Calculated properties

Formula & Symmetry & System & Theory & Remark & Result \\
\hline
Ta2WMoC4 & P3m1 & Ta_W^{0}, supercell of 32 atoms & r2SCAN+D3(BJ)-ATM+SOC & - & DOS near EF (about ±0.4 eV) 0.511 states/eV per atom \\
Hf4S4SeTe3 & P3m1 & - & r2SCAN & - & DOS near EF (about ±0.4 eV) 0.225 states/eV per atom \\
Lu4B3C4 & P2/m & - & HSE06 & - & DOS near EF (about ±0.4 eV) 0.153 states/eV per atom \\
V2GaC MAX phase & - & Nb_V, 1 out of 16 & r2SCAN+rVV10 & - & DOS near EF (about ±0.4 eV) 0.548 states/eV per atom \\
La3LuTe2SeS & Pm & - & LDA & - & DOS near EF (about ±0.4 eV) 0.536 states/eV per atom \\
Ta2Sn2S7Se & P3m1 & Sb_S (site 1 of 7), 1 out of 28 & LDA & - & DOS near EF (about ±0.4 eV) 0.349 states/eV per atom \\
Hf3Rh2NiGa3 & P31m & Ga_Hf^{0}, supercell of 27 atoms & r2SCAN & - & DOS near EF (about ±0.4 eV) 0.463 states/eV per atom \\
La4Ge3 & I-43d & Va_Ge^{0}, supercell of 28 atoms & BLYP & doubtful & DOS near EF (about ±0.4 eV) 0.798 states/eV per atom \\
BaCu2Si & R-3m & - & HSE06 & - & DOS near EF (about ±0.4 eV) 0.321 states/eV per atom \\
Hf2Co6B & P4/mmm & neutral Hf-on-Co antisite (13-fold site), 36-atom cell & r2SCAN & - & DOS near EF (about ±0.4 eV) 0.517 states/eV per atom; spin polarization around the Fermi energy -34.61 %; total spin magnetic moment of the cell 10.72 μB; highest spin moment of any atom 1.221 μB \\
B2 NiMn & - & Bi_Ni, dopant: Bi, 6.25% & r2SCAN & - & DOS near EF (about ±0.4 eV) 0.510 states/eV per atom; spin polarization around the Fermi energy -39.41 %; total spin magnetic moment of the cell 75.49 μB; highest spin moment of any atom 3.902 μB \\
CdPtGe & Pnma & - & OFR2 & - & DOS near EF (about ±0.4 eV) 0.331 states/eV per atom \\